Calculated properties

r2SCAN predicts that LiMg2Hf9N12 (P-3m1) has an atomic volume of 11.2 A^3/atom.

r2SCAN+U predicts that Li$_{12}$Fe$_{16}$SiO$_{32}$ (P$\bar{4}$3m, #215) has a mass density of 4.30 g/cc and an energy above the lowest-energy combination of other phases of 67 meV/atom.

G0W0 from r2SCAN gives (H$_{3}$O)UO$_{2}$(HSeO$_{3}$)(SeO$_{4}$) (P2$_{1}$/c, #14) a quasi-particle gap from single-shot GW of 6.43 eV.

HSE06 predicts that LiHg$_{2}$Cd$_{8}$MoS$_{12}$ (P1, #1) has a calculated smallest valence-to-conduction band separation at the same k-point of 0.79 eV.

r2SCAN+rVV10 predicts that the (112) surface plane of Cs$_{3}$MgCl$_{5}$ (I4/mcm, #140) has a surface energy per unit area of 0.27 J m⁻².

r2SCAN predicts that Ca$_{3}$CdS$_{4}$ (Pm$\bar{3}$m, #221) has an atomic volume of 22.4 A^3/atom.

HSE06 gives AgCdVO4 (Pnma) a calculated band gap of 3.53 eV.

r2SCAN+rVV10 predicts that ZnBe3Se4 (I-42m) has an atomic volume of 18.4 A^3/atom.